formula	symmetry	system	theory	remark	result
trigonal Ta2N	P-31m, no. 162	substitutional scandium on the tantalum site (ScTa), chemical potentials bounded by the elemental phases or spontaneous vacancy formation, competing compounds not considered	r²SCAN	not checked against measurements	solution energy of Sc under Ta-rich conditions, relative to bulk Sc -0.90 eV; solution energy of Sc under N-rich conditions, relative to bulk Sc -2.44 eV
IrAl	Pm-3m	Cd on Al's site	optB86b-vdW on r2SCAN geometries	not checked against measurements	dissolution energy of Cd with elemental bulk Cd and Al as reference states 2.32 eV
tetragonal WSi2	I4/mmm, no. 139	substitutional bismuth on the tungsten site (BiW), chemical potentials bounded by the elemental phases or spontaneous vacancy formation, competing compounds not considered	optB86b-vdW on r2SCAN geometries	not checked against measurements; may not be converged with the cell's size	solution energy of Bi under W-rich conditions, relative to bulk Bi 7.43 eV; solution energy of Bi under Si-rich conditions, relative to bulk Bi 6.51 eV
hexagonal TaN	P-62m, no. 189	interstitial phosphorus atom (P_{i}), lowest-energy site, P referenced to gas-phase P2	RPBE on rescaled r2SCAN geometries	not checked against measurements; the small cell strains the interstitial, raising its energy	heat of solution without zero-point correction 3.84 eV; heat of solution with the ZPE correction calculated in r2SCAN 3.91 eV
trigonal Ta2C	P-3m1, no. 164	substitutional lithium on the tantalum site (LiTa)	PBEsol on r2SCAN geometries	not checked against measurements	dissolution energy of Li with elemental bulk Li and Ta as reference states 3.12 eV
interstitial Co atom in a-SiOₓ (x = 1.75)	-	charge +1, Fermi level at the gap centre, ⟨lowest-energy site⟩ averaged over the simulation cells	HSE06 on r2SCAN geometries	not checked against measurements; the glass is a bond-switching model	insertion energy relative to an isolated Co atom -0.95 eV
cubic TiC	Fm-3m, no. 225	substitutional niobium on the titanium site (NbTi), chemical potentials bounded by the elemental phases or spontaneous vacancy formation, competing compounds not considered	r²SCAN	not checked against measurements	solution energy of Nb under Ti-rich conditions, relative to bulk Nb -1.01 eV; solution energy of Nb under C-rich conditions, relative to bulk Nb -1.81 eV
hexagonal NbN	P-6m2, no. 187	interstitial lithium atom (Li_{i})	RPBE on r2SCAN geometries	not checked against measurements	solution energy of Li relative to bulk Li 2.71 eV